First-principles data

## aqueous conversion of [Ca(HO2)(H2O)6]⁺ (distorted dodecahedral, singlet, ligand bound by 1 O and 1 OH, protonated at coordinated O) to [Ca(HO2)(H2O)5]⁺ (pentagonal bipyramidal, singlet, ligand bound by 1 O and 1 OH, protonated at coordinated O), balanced by liquid water; ligand, in any protonation state: peroxide
ωB97M-V/SMD//B3LYP-D4 with no outer waters results
remark: not checked against measurements
standard Gibbs energy change at 25 °C: -5.2 kJ/mol

## the aqueous conversion of [Ru(C2H6NO)(H2O)4]²⁺ (octahedral, doublet, ligand bound by 1 alcohol O and 1 amine N) to [Ru(C2H7NO)(OH)(H2O)4]²⁺ (octahedral, doublet, ligand bound by 1 amine N, protonated at alcohol O), balanced by liquid water; ligand, in any protonation state: ethanolamine
LC-ωPBE-D3(BJ)/SMD//B3LYP-D4 with no outer waters results
remark: not checked against measurements
standard Gibbs energy change at 25 °C: 27.9 kJ/mol

## reaction [ZnF2(H2O)4] (octahedral, singlet) → [ZnF2(H2O)3] (trigonal bipyramidal, singlet) in water, any H2O consumed or released counted as liquid water
ωB97M-V/SMD//B3LYP-D4 with 12 explicit outer waters and a learned potential's vibrations results
remark: not checked against measurements; unsure by about 10 kJ/mol
standard Gibbs energy change at 25 °C: 5.0 kJ/mol

## aqueous conversion of [NbO(C6H5O2)(OH)2(H2O)] (distorted octahedral, singlet, ligand bound by 1 phenolic O and 1 phenolic OH, protonated at coordinated phenolic O) to [NbO(C6H5O2)(OH)2(H2O)2] (octahedral, singlet, ligand bound by 1 phenolic O, protonated at phenolic O), balanced by liquid water; ligand, in any protonation state: catecholate
LC-ωPBE-D3(BJ)/SMD//B3LYP-D4 with no outer waters results
remark: not checked against measurements
standard Gibbs energy change at 25 °C: 12.2 kJ/mol

## aqueous conversion of [Pb(C3H2O4)(H2O)3] (distorted seesaw, singlet, ligand bound by 1 carboxyl O) to [Pb(C3H2O4)(H2O)2] (seesaw, singlet, ligand bound by 2 carboxyl O), balanced by liquid water; ligand, in any protonation state: malonate
PBE0-D3(BJ)/SMD//B3LYP-D4 with no outer waters results
remark: not checked against measurements
standard Gibbs energy change at 25 °C: -9.0 kJ/mol

## aqueous conversion of [TiF3(OH)2]⁻ (trigonal bipyramidal, singlet) to [TiOF3(H2O)]⁻ (square pyramidal, singlet), any H2O consumed or released counted as liquid water
PBE0-D3(BJ)/SMD//B3LYP-D4 with no outer waters results
remark: not checked against measurements
standard Gibbs energy change at 25 °C: 3.5 kJ/mol

## aqueous conversion of [Ta(H2NSO3)(OH)4(H2O)] (distorted octahedral, singlet, ligand bound by 1 sulfuryl O) to [Ta(H2NSO3)(OH)4] (octahedral, singlet, ligand bound by 1 amide N and 1 sulfuryl O), balanced by liquid water; ligand, in any protonation state: sulfamate
PBE0-D3(BJ)/SMD//B3LYP-D4 with no outer waters results
remark: not checked against measurements
standard Gibbs energy change at 25 °C: 14.5 kJ/mol

## aqueous conversion of [In(C2H4NO2)(H2O)4]²⁺ (octahedral, singlet, ligand bound by 1 O on N and 1 carbonyl O, protonated at amide N) to [In(C2H4NO2)(H2O)5]²⁺ (pentagonal bipyramidal, singlet, ligand bound by 1 O on N and 1 carbonyl O, protonated at amide N), balanced by liquid water; ligand, in any protonation state: acetohydroxamate
ωB97M-V/SMD//B3LYP-D4 with no outer waters results
remark: not checked against measurements
standard Gibbs energy change at 25 °C: 7.9 kJ/mol